At the the Bethe-Salpeter equation for an X-ray absorption spectrum (on r2SCAN's bands) level, (SF3)(BF4) (Pnma) (element: S) shows a BSE-calculated cross-section σ at the first peak of the sulfur K-edge NEXAFS spectrum of 1.43 Mb.